Computed values

A (110) thin film of Th-Au-In compound ThAu₂In (approximately 12 Å thick, with Hg on the outermost Au sites) was studied in DFT-PBEsol, where its work function Φ equals 4.03 eV.

The (100) surface of Nb3MoRu2 in Cmmm (8.9 Å film) was studied in DFT-HSE06, where its work function Φ equals 4.56 eV.